Calculated properties

Formula, Space group, Case, Method, Remark, Surface energy [J/m2]
tetragonal Sc₅Ag₄In, P4/mmm, "(110)-oriented surface, film thickness 7.2 Å", HSEsol, doubtful: it includes the strain energy of another functional's geometry, 1.3
rhombohedral CsYbS₂, R-3m, "(11-20)-oriented surface, film thickness 4.0 Å", SCAN+rVV10, doubtful: it includes the strain energy of another functional's geometry, 0.5
orthorhombic Zr₂MoSi₆, C222, "(001)-oriented surface, film thickness 13.4 Å", HISS+SOC, doubtful: it includes the strain energy of another functional's geometry, 1.9
monoclinic Ba₄GeBr₄, C2/m, "(010)-oriented surface, film thickness 9.5 Å", r²SCAN, -, 0.4
UCuBi2, P4/nmm, "(100) surface, 4.5 Å film", HSE06, not the ground state; doubtful: it includes the strain energy of another functional's geometry, 0.4
cubic CaPtSi, P2₁3, "(001)-oriented surface, film thickness 9.5 Å", HSEsol, doubtful: it includes the strain energy of another functional's geometry, 1.5
hexagonal Cu₃Al, P6₃/mmc, "(0001)-oriented surface, film thickness 8.4 Å", EAM (force field), -, 1.3
monoclinic ordered AgBS₀.₅Se₁.₅, C2, "(100)-oriented surface, film thickness 13.5 Å", PBEsol+D3(BJ), doubtful: it includes the strain energy of another functional's geometry, 0.9